## bare Cu(111), surface Cu atom (bonded to 9 Cu, and to O of the adsorbate; 0.1 Å above the adsorbate-free surface's top heavy atom; one of 2 alike) beside intact adsorbed MoO2Cl2, coverage 1.14 per nm²
r²SCAN+rVV10 results
remark: partly dissociated, with a bond stretched by over 18%; at best metastable, as a reacted form is lower
shortest Cu–Cu bond length: 2.50 angstrom
longest Cu–Cu bond length: 2.60 angstrom
copper–oxygen bond distance to the adsorbate: 2.23 angstrom